monoclinic CdMg₂O₄Zn in C2/m, monoclinic by DFT (r2SCAN) -> median energy of the optical transitions 9.501 eV